Ga2S2Se (Cc); PET-OMat-S (machine-learned potential); cell volume per atom: 24.4 Å3/atom
CaLa₂TiO₆ (C2/m); r2SCAN; cell volume per atom: 13.6 Å3/atom
YGaBAs3 (C2221); PBEsol; Γ-point frequency of the computational cell's topmost phonon branch: 563.0 cm⁻¹
BaCuZnIn (R3m); HSE06; ΔH_f: -0.25 eV/atom
BaWO₄ (I4₁/amd); HSE06; calculated direct gap E_g,dir: 6.185 eV
Ti2CSb (R-3m); r2SCAN; phonon resistivity ρ_ph perpendicular to c at room temperature: 26.35 uOhm cm; c-axis electron-phonon resistivity at room temperature: 67.67 uOhm cm; e-ph coupling constant: 0.749; electronic mean free path ℓ at room temperature: 2.863 nm
AlZr₃ (Pmm2); PBEsol; ΔH_f: -0.19 eV/atom
BaAuSn (P6₃/mmc); MACE-MPA-0 (machine-learned potential); ΔH_f: -0.70 eV/atom
A15 Mo₃Sn (Pm-3n); r²SCAN+D3(BJ); cell volume per atom: 16.3 Å3/atom
VCoGe (P6₃/mmc), under biaxial strain of -2.4% in the (0001) plane; r2SCAN; cell parameter a: 3.988 Å; unit-cell edge length c: 5.201 Å; ρ: 8.463 g cm⁻³; mean distance to the closest neighbouring atom: 2.402 Å; shortest Ge–neighbor distance in the first coordination shell: 2.302 Å; longest Ge–neighbour distance in the first coordination sphere: 2.644 Å
Sc₄Pd₃PtZn₂ (Cm); r2SCAN; avg. distance from Pd to its 10 NNs: 2.785 Å; avg. distance from Pt to its 10 NNs: 2.778 Å
cubic BaMoO₃, under uniaxial strain of -3% in the [111] direction, other dimensions fixed; PBEsol (remark: without LO-TO splitting); top zone-centre optical mode: 613 cm⁻¹
LaCoGa₃ (I4mm); PBEsol; ΔH_f: -0.52 eV/atom
AlNbMo₄ (P-3m1); HSEsol; softest optical mode frequency at q = 0 (negative if unstable): 160.4 cm⁻¹
ZrWS₂Te₂ (P3m1); rVV10; electronic density of states near the Fermi level (within about 0.2 eV): 0.443 states/eV per atom; arithmetic mean of the Voigt and Reuss shear moduli: 9.60 GPa; isotropic Young's modulus in the Voigt–Reuss–Hill (VRH) scheme: 26.63 GPa; C11: 71.67 GPa; C12: 55.93 GPa; C13: 19.84 GPa
chalcopyrite CuAlSe2 (I-42d), +2% biaxial strain in the (100) plane; PBEsol; calculated direct gap E_g,dir: 0.870 eV; vs measured: unstrained CuAlSe2 (chalcopyrite, I-42d): band gap = 2.7 eV (298 K)
wurtzite MgTe, [11-20], [1-100] shear strain component = +1.5%; r2SCAN (remark: without LO-TO splitting); top zone-centre optical mode: 265 cm⁻¹
Zr₂VIn₃ (R-3m), in the Zr₂VAl₃ lattice; WC; magnetic moment: 0.12 Bohr magnetons per atom
CaAg₂S₂ (P-3m1); AFQMC; cohesive energy E_c: 3.686 eV/atom
Sc₂MnFeAu₈ (I4/mmm); HSEsol; calculated energy band gap: 0.00 eV
Nb₂WVC₄ (Cm); r2SCAN; e-ph coupling constant: 0.750; electronic mean free path ℓ at room temperature: 2.052 nm
MnWPt10 (C2/m); PBEsol (remark: not the ground state); cell volume per atom: 14.9 Å3/atom
CaCo2Si2 (I4/mmm), +3% uniaxial strain along [110]; HSE06; softest optical mode frequency at q = 0 (negative if unstable): 198.5 cm⁻¹
Ca₂Rh₃Sb (R-3m); r²SCAN-L; ΔH_f: -0.65 eV/atom